We ran GGA-PBEsol on the band of the antisymmetric C-H stretch of CH3 bonded to C (2 modes per cell) at the reacting site after the step O-H* + O-Si(nPr)Cl2* → (O)2Si(nPr)Cl* + HCl (earlier: Si(nPr)Cl3 binds at O-H and loses Cl as HCl) on a-SiO<sub>2</sub> (4.1 OH/nm²) (1.5 nm² supercell) (remark: not checked against measurements; one small patch, and a learned potential made the glass; the product may have lower forms) and found that its infrared band strength per cell for out-of-plane polarisation is 2.2 km/mol.
We ran GGA-PBEsol on the band of the N-C stretch of CH3 bonded to N (mixed with the C-C stretch of CH3 bonded to C; the 3rd highest in wavenumber of 3 such; 2 modes per cell) at the reacting site after the step N-H* + Hf(NEtMe)4 → N-Hf(NEtMe)3* + HNEtMe on β-Si<sub>3</sub>N<sub>4</sub>(0001) with 6.0 NH<sub>2</sub>/nm² and 6.0 NH/nm² (1.5 nm² supercell) (remark: not checked against measurements; the product may have lower forms) and found that its infrared band strength per cell for out-of-plane polarisation is 6.0 km/mol.